Computed values

Ti<sub>2</sub>MoAl<sub>5</sub> intermetallic (Pmmm) by r²SCAN -> heat of formation -0.4 eV/atom